Calculated properties

[r²SCAN] Si diffusion along the Σ13 (510)[001] symmetric tilt grain boundary in fcc Al (remark: this method missed its lab check): E_segr vs the solute in its ground-state site in bulk Al (<0 = bound) = -0.43 eV